At the r²SCAN level, TbCo2B2 (space group I4/mmm) shows an average vibrational frequency of the terbium atoms of 112 cm-1, an average vibrational frequency of the cobalt atoms of 273 cm-1 and an average vibrational frequency of the boron atoms of 530 cm-1.

According to r²SCAN+U, Fe2WO6 (space group Pbcn) has an average vibrational frequency of the iron atoms of 240 cm-1, an average vibrational frequency of the tungsten atoms of 181 cm-1 and an average vibrational frequency of the oxygen atoms of 456 cm-1.

According to r²SCAN+rVV10, AuAlSe<sub>2</sub> (space group P4<sub>2</sub>/m, #84) has an average vibrational frequency of the gold atoms of 71 cm-1, an average vibrational frequency of the aluminum atoms of 294 cm-1 and an average vibrational frequency of the selenium atoms of 155 cm-1.

According to r²SCAN, SrCu2S2 (space group Pnma) has an average vibrational frequency of the strontium atoms of 116 cm-1, an average vibrational frequency of the copper atoms of 110 cm-1 and an average vibrational frequency of the sulfur atoms of 236 cm-1.

According to r²SCAN, GeSiON<sub>2</sub> (space group P2<sub>1</sub>, #4) has an average vibrational frequency of the germanium atoms of 298 cm-1, an average vibrational frequency of the silicon atoms of 557 cm-1, an average vibrational frequency of the oxygen atoms of 493 cm-1 and an average vibrational frequency of the nitrogen atoms of 666 cm-1.

According to r²SCAN, ordered Mg<sub>0.125</sub>Zn<sub>0.875</sub>O (space group P3m1, #156) has an average vibrational frequency of the magnesium atoms of 357 cm-1, an average vibrational frequency of the zinc atoms of 185 cm-1 and an average vibrational frequency of the oxygen atoms of 451 cm-1.

According to r²SCAN, ordered Ag<sub>2</sub>Te<sub>0.5</sub>S<sub>2.5</sub> (space group I4/m, #87) has an average vibrational frequency of the silver atoms of 87 cm-1, an average vibrational frequency of the tellurium atoms of 123 cm-1 and an average vibrational frequency of the sulfur atoms of 173 cm-1.

At the r²SCAN level, CaF2 (space group Pnma) shows an average vibrational frequency of the calcium atoms of 227 cm-1 and an average vibrational frequency of the fluorine atoms of 270 cm-1.